According to HSE06, ordered Ba0.5Sr0.5Ga2 (space group F-43m, No. 216) has an electronic density of states near the Fermi level (within about 0.2 eV) of 0.487 states/eV per atom, a G_VRH of 32.33 GPa, an aggregate Young's modulus Y (VRH) of 77.21 GPa, a single-crystal elastic constant C11 of 82.05 GPa, a single-crystal elastic constant C12 of 22.05 GPa and a single-crystal elastic constant C44 of 33.99 GPa. At the LDA level, CoZrMg (space group Cmcm, No. 63) shows an electronic density of states near the Fermi level (within about 0.2 eV) of 0.637 states/eV per atom.